Calculated properties

Mg3ZnN (space group Pm-3m, No. 221) by DFT (r2SCAN) → density of states within about 0.4 eV of the Fermi energy 0.287 states/eV per atom
Ti5Nb5Mo2 (space group C2/m, No. 12) by hybrid DFT (HSE06) → density of states within about 0.4 eV of the Fermi energy 0.981 states/eV per atom
FeCoAl2 (space group P4/mmm, No. 123), point defect Co_Al^{×}, (001)-oriented, in-plane biaxial strain of +2.25%, supercell size 32 atoms by DFT (r2SCAN) → density of states within about 0.4 eV of the Fermi energy 0.514 states/eV per atom, spin polarization near EF -33.55 %, net spin magnetisation per cell 6.454 μ_B, largest atomic spin magnetic moment 2.073 μ_B
Nb3B2 (space group P4/mbm, No. 127), point defect Pb_Nb (12-fold site), x_Pb = 4.17% by r²SCAN+SOC → density of states within about 0.4 eV of the Fermi energy 0.294 states/eV per atom
Hf3ZrIn3 (space group P6_3/m, No. 176) by DFT (r2SCAN) → density of states within about 0.4 eV of the Fermi energy 0.641 states/eV per atom
triclinic CuWO4 (space group P-1, No. 2), point defect Ag_W, substituted fraction x = 1/4 by DFT (PBEsol) (remark: not the ground state; doubtful: the moment doesn't fit the electron count, so bands are partly filled on this k-mesh) → density of states within about 0.4 eV of the Fermi energy 0.413 states/eV per atom, spin polarization near EF -10.74 %, net spin magnetisation per cell 1.936 μ_B, largest atomic spin magnetic moment 0.601 μ_B
ScCuGa (space group Pnma, No. 62) by AM05 → density of states within about 0.4 eV of the Fermi energy 0.613 states/eV per atom
Heusler TiCo2Al (space group Fm-3m, No. 225), point defect Ta_Co, x_Ta = 25% by HSEsol → density of states within about 0.4 eV of the Fermi energy 0.448 states/eV per atom, spin polarization near EF 2.52 %, net spin magnetisation per cell 4.416 μ_B, largest atomic spin magnetic moment 2.061 μ_B
L12 PdCu3 (space group Pm-3m, No. 221), point defect Mg_Pd, substituted fraction x = 1/8 by hybrid DFT (HSE06) (remark: doubtful) → density of states within about 0.4 eV of the Fermi energy 0.197 states/eV per atom
YRhAu2 (space group P4/mmm), neutral Rh vacancy, 32-atom cell by hybrid DFT (HSE06) → density of states within about 0.4 eV of the Fermi energy 0.271 states/eV per atom
Ti2Pt9In (space group P4/mmm) by OFR2 → density of states within about 0.4 eV of the Fermi energy 0.416 states/eV per atom
Sr3Ag2 (space group R-3) by vdW-DF-C09 → density of states within about 0.4 eV of the Fermi energy 0.684 states/eV per atom
Ti5NbCo6 (space group C2/m, No. 12), point defect Ir_Co (next to 5 Co, 2 Nb and 6 Ti), substituted fraction x = 1/12 by DFT (r2SCAN) → density of states within about 0.4 eV of the Fermi energy 0.796 states/eV per atom
rock-salt CdO, point defect Te_Cd, substituted fraction x = 1/16 by DFT (PBEsol) → density of states within about 0.4 eV of the Fermi energy 0.071 states/eV per atom
Ni6Sb (space group P4/mmm, No. 123), point defect Sb_Ni^{×} (site 1 of 3), 28-atom supercell by PBEsol+SOC → density of states within about 0.4 eV of the Fermi energy 1.354 states/eV per atom, net spin magnetisation per cell 1.83 μ_B, largest atomic spin magnetic moment 0.136 μ_B, max. abs. orbital moment on a single atom 0.010 μ_B
ScIn2S4 (space group Imma, No. 74), point defect Al_In (4-fold site), substituted fraction x = 1/8 by BEEF-vdW → density of states within about 0.4 eV of the Fermi energy 0.326 states/eV per atom
epsilon-Ti2N (space group P4_2/mnm, No. 136), point defect Hf_Ti, x_Hf = 12.5% by optB88-vdW → density of states within about 0.4 eV of the Fermi energy 0.528 states/eV per atom
CsNaHgF6 (space group P312, No. 149), point defect O_i^{×}, 27-atom supercell by vdW-DF-cx → density of states within about 0.4 eV of the Fermi energy 0.414 states/eV per atom
ZrVPt6 (space group P4/mmm), neutral V vacancy, 32-atom cell by DFT (r2SCAN) → density of states within about 0.4 eV of the Fermi energy 0.662 states/eV per atom, spin polarization near EF 32.19 %, net spin magnetisation per cell 3.339 μ_B, largest atomic spin magnetic moment 1.669 μ_B
LaZr4Se8 (space group R-3m, No. 166), point defect Hf_Zr (site 2 of 2), substituted fraction x = 1/16 by DFT (PBEsol) → density of states within about 0.4 eV of the Fermi energy 0.385 states/eV per atom
TiNb4C4 (space group I4/m, No. 87), point defect Ti_Nb^{×}, 36-atom supercell by r²SCAN+D3(BJ) → density of states within about 0.4 eV of the Fermi energy 0.386 states/eV per atom
BaMg2AgSi (space group I4mm, No. 107), point defect Si_Ag^{×}, 25-atom supercell by DFT (r2SCAN) → density of states within about 0.4 eV of the Fermi energy 0.358 states/eV per atom
Zr2CuP (space group Amm2, No. 38), point defect Zr_Cu^{×}, 28-atom supercell by r²SCAN+D3(BJ)-ATM → density of states within about 0.4 eV of the Fermi energy 0.557 states/eV per atom
La4Sn3 (space group I-43d, No. 220) by HISS → density of states within about 0.4 eV of the Fermi energy 0.379 states/eV per atom